First-principles data

Crystal & System & Method & Distance between Pb and S [Å] \\
\hline
gaseous PbS⁺ & doublet, cation of: lead monosulfide & ωB97X-D3(BJ) & 2.421 \\